Computed values

r²SCAN run on amorphous InGaZnO4 generated with a cooling rate of 270 K/ps, O atom (bonded to 2 Ga and 1 Zn; to 1 In, 1 Ga and 1 Zn without the defect; 3.92 Å from the defect) at an O vacancy holding one H (charge +1; as H on metal; the missing O was bonded to 1 In, 1 Ga and 2 Zn; nearest metals Zn at 1.6 Å, In at 2.2 Å, Zn at 2.6 Å, Ga at 3.1 Å and In at 3.4 Å) (remark: such values missed their lab check; a learned potential made the glass; includes a lasting rearrangement of the glass) finished: quadrupole coupling C_Q of ¹⁷O = 4.75 MHz, field-gradient asymmetry η = 0.79